Simulation summary

| Compound | Space group | Case | Method | Result |
|---|---|---|---|---|
| tetragonal Cu2MgSi2 (114) surface | I4/mmm | - | GGA-PBEsol | vacuum work function 4.57 eV |
| PdPt4S5 | P42/mmc | - | HSE06 hybrid DFT | calculated minimum direct band gap 1.38 eV |
| orthorhombic MoSnO2F6 | Amm2 | - | r²SCAN+U+rVV10 | compression modulus 58 GPa |
| BC2P | I-42d | temperature: 300, grain: 20 | Boltzmann equation in r²SCAN | r2SCAN BTE lattice thermal conductivity at 300 K, averaged over x, y and z 394.52 W m⁻¹ K⁻¹; κ_lat along the lowest-conductivity axis (T = 300 K, BTE, r²SCAN) 387.58 W m⁻¹ K⁻¹; max/min LTC anisotropy at 300 K (DFT-r2SCAN + BTE) 1.05; average phonon broadening relative to mode frequency at 300 K from the BTE with the r2SCAN functional 0.08 %; wave-like tunneling fraction of the lattice thermal conductivity at 300 K from the Boltzmann transport equation with r2SCAN 0.13 %; mean phonon thermal conductivity κph at 300 K and 20 nm grain size calculated with the r2SCAN functional 27.8 W m⁻¹ K⁻¹ |